Computed values

Q: What does PET-OMat-S (machine-learned potential) give for monoclinic Cd₆K₃Rb₃As₄P₂ [C2/m, No. 12]?
A: The bulk modulus B is 25 GPa.

Q: What does PET-OMat-S (machine-learned potential) give for orthorhombic Bi₃Cu₄Sr₄Sb [Imm2, No. 44]?
A: The bulk modulus B is 41 GPa.

Task: estimate the PBEsol result for rhombohedral Zr₃TeSe₂ [R32, No. 155].
Answer: bulk modulus B 120 GPa

Task: estimate the MACE-MPA-0 (machine-learned potential) result for hexagonal Ga₃Ni₂RhZr₃ [P6̄2m, No. 189].
Answer: bulk modulus B 148 GPa

Q: What does MACE-MPA-0 (machine-learned potential) give for TaTiSi [P4/mbm]?
A: The bulk modulus B is 179 GPa.

Q: What does rVV10 give for Si2Te3 [P-31m]?
A: The bulk modulus B is 32 GPa.

Q: What does SevenNet-0 (machine-learned potential) give for orthorhombic MnMoVNb₅ [Amm2, No. 38]?
A: The bulk modulus B is 188 GPa.

Task: estimate the PBEsol result for monoclinic Ga₂ZnMg₃Y₆ [Cm, No. 8].
Answer: bulk modulus B 56 GPa